First-principles data

At the PBEsol level, the neutral Sc_Mg defect in MgScB4 (Pmmm) (24-site supercell) shows a D(E) averaged from about 0.4 eV below to about 0.4 eV above E_F of 0.235 states/eV per atom.

At the r2SCAN level, the neutral V_La defect in LaYCu2Sb4 (P4mm) (32-site supercell) shows a D(E) averaged from about 0.4 eV below to about 0.4 eV above E_F of 0.335 states/eV per atom.

According to vdW-DF2, Sn2Ge3Si7 (P3m1) has a D(E) averaged from about 0.4 eV below to about 0.4 eV above E_F of 0.093 states/eV per atom.

At the AM05 level, L12 lanthanum tristannide (Pm-3m) shows a D(E) averaged from about 0.4 eV below to about 0.4 eV above E_F of 0.556 states/eV per atom.